Task: estimate the r²SCAN+rVV10 result for potassium manganese phosphide (KMn$_{2}$P$_{2}$) [I4/mmm, tetragonal].
Answer: total magnetic moment per atom 0.00 Bohr magnetons per atom

Q: What does r2SCAN give for intermetallic VBe$_{2}$ [Fd$\bar{3}$m, cubic]?
A: The total magnetic moment per atom is 0.00 Bohr magnetons per atom.

Q: What does r2SCAN give for BBiLi$_{6}$N$_{2}$ [Cmmm, orthorhombic]?
A: The total magnetic moment per atom is 0.00 Bohr magnetons per atom.

Task: estimate the r²SCANh result for Ra2LaTaO6 [P-3m1].
Answer: total magnetic moment per atom 0.00 Bohr magnetons per atom

Q: What does r²SCAN+rVV10 give for bismuth sulfide (Bi$_{4}$S$_{3}$) [R3m, rhombohedral]?
A: The total magnetic moment per atom is 0.00 Bohr magnetons per atom.

Task: estimate the PBE result for TiTaVB6 [P6mm].
Answer: total magnetic moment per atom 0.00 Bohr magnetons per atom

Q: What does r2SCAN give for manganese nickel arsenide (MnNiAs) [P6$_{3}$mc, hexagonal]?
A: The total magnetic moment per atom is 1.35 Bohr magnetons per atom.

Task: estimate the r2SCAN result for intermetallic PrMnNi$_{4}$ [F$\bar{4}$3m, cubic] (remark: 4f moments left out).
Answer: total magnetic moment per atom 0.96 Bohr magnetons per atom